crystal; symmetry; system; theory; remark; result
ordered MoAs₀.₅P₀.₅; #25; superlattice period 4 + 4; DFT (r2SCAN); -; "ρ 8.079 g/cc; average nearest-neighbor distance 2.491 Å; lattice parameter along the a axis 3.248 Å; cell length b 3.293 Å; lattice parameter c 22.89 Å; average distance between P and its 6 nearest neighbours 2.475 Å"
CsPbP (cesium lead phosphide); #160; -; hybrid DFT (HSE06); -; computed band gap E_g 0.9 eV
W2CoIr; Pmma; 1 + 1 superlattice; DFT (r2SCAN); -; "ρ 18.34 g/cc; average nearest-neighbor distance 2.643 Å; lattice parameter along the a axis 4.405 Å; cell length b 5.386 Å; lattice parameter c 4.723 Å; average distance between Ir and its 12 nearest neighbours 2.720 Å"
Mn₂FeGe (manganese iron germanide); #216; -; DFT (r2SCAN); doubtful: the average over energy may be far from the value at the Fermi level itself, and can even change the other way; spin polarisation near the Fermi level -12.91 %